First-principles data

1. Pr$_{2}$PtZn in P2$_{1}$/m, (10$\bar{1}$) face: RPBE CO adsorption energy (RPBE) -0.94 eV
2. MgPtO$_{3}$ in R3c: G0W0 with the Bethe-Salpeter equation (from r²SCAN) calculated optical energy gap from BSE on top of G0W0 2.41 eV, lowest G₀W₀-BSE excitation energy at Q = 0 2.43 eV, calculated E$_{b}$ of the optical-gap exciton 0.28 eV
3. Tl$_{2}$Pt$_{5}$S$_{6}$ in P2$_{1}$/c: r²SCAN G 23 GPa, Young's modulus E 63 GPa
4. theta-alumina in C2/m, (100) face: r²SCAN+rVV10 VBM depth below vacuum 7.12 eV
5. UMg$_{16}$Al$_{12}$ in I$\bar{4}$3m, H interstitial: r²SCAN interstitial hydrogen binding energy -0.25 eV, volume occupied by a single inserted H atom 2.9 Å3, net spin moment change of the simulation cell after inserting one hydrogen atom 0.03 μB
6. Pr$_{7}$P$_{5}$Te in Cmcm: r²SCAN crystal elongation from the Wulff construction 1.05, flatness of the equilibrium crystal habit 1.02, percentage of total facet area from the dominant form in the equilibrium morphology 54 %, weighted surface energy of the Wulff shape 0.75 J m-2, 5 nm particle formation energy -1.466 eV/atom, Wadell sphericity of the Wulff polyhedron 0.85
7. CdZn4Se5 in R3m: r²SCAN+rVV10 net magnetic moment μ 0.00 μB per atom
8. wolframite-type scandium niobate: r²SCAN (remark: without LO-TO splitting) highest Γ-point phonon frequency 821 cm-1
9. Ca$_{4}$GeN$_{4}$ in P2$_{1}$/c, Mg interstitial: r²SCAN, against HSE06's band edges min(E$_{T}$ − E$_{V}$, E$_{C}$ − E$_{T}$) for the deepest defect level 0.53 eV
10. CaPtSi in P213, (201) surface: r²SCAN workfunction 3.84 eV
11. YZr2Ga in P4/mmm: r²SCAN+rVV10 ρ 6.48 g cm⁻³, energy above the lowest-energy combination of other phases 177 meV per atom, cohesive energy E$_{c}$ 5.07 eV/atom, N(E$_{F}$) 0.85 per eV per atom
12. Mn$_{2}$Fe$_{5}$Al in R$\bar{3}$m, (10$\bar{1}$0) face: r²SCAN workfunction 3.99 eV
13. Nb$_{10}$C$_{7}$ in C2/m: r²SCAN calculated bandgap 0.00 eV
14. HfPdCu in P4/nmm: r²SCAN G 59 GPa, Young's modulus E 157 GPa
15. Li$_{2}$HgSiSe$_{4}$ in Pmn2$_{1}$, (120) face: r²SCAN+rVV10 surface energy per unit area 0.33 J m-2
16. BiAl(BO3)2 in C2, neutral vacancy on the O sublattice (V(O)), O-rich limit: r²SCAN energy of formation 4.88 eV
17. Pt3Be2Zn in P4/mmm, (001) surface: r²SCAN (remark: on (001), with the saddle 0.21 eV below the gas) E$_{a}$(H$_{2}$S(g) dissociative adsorption, r2SCAN) 0.00 eV
18. TiNbGa in P63/mmc: r²SCAN ρ 7.17 g cm⁻³, energy above the lowest-energy combination of other phases -35 meV per atom, cohesive energy E$_{c}$ 5.12 eV/atom, N(E$_{F}$) 0.40 per eV per atom
19. Cu$_{3}$Ga in P6$_{3}$/mmc: r²SCAN+rVV10 net magnetic moment μ 0.00 μB per atom
20. AgAu$_{5}$ in C2/m: r²SCAN ρ 17.29 g cm⁻³, energy above the lowest-energy combination of other phases 1 meV per atom, cohesive energy E$_{c}$ 3.37 eV/atom, N(E$_{F}$) 0.26 per eV per atom
21. SrZrN$_{2}$ in R$\bar{3}$m: r²SCANh calculated bandgap 1.19 eV
22. Ti$_{5}$Mo$_{3}$ in Pmm2: r²SCAN G 24 GPa, Young's modulus E 68 GPa
23. PrMnO4 in P21/c: r²SCAN G 46 GPa, Young's modulus E 121 GPa
24. TiNb$_{5}$C$_{4}$ in C2/m, (100) face, sites: 2: RPA, on RPBE's structures CO adsorption energy E$_{ads}$ calculated within the random-phase approximation (RPA) -2.29 eV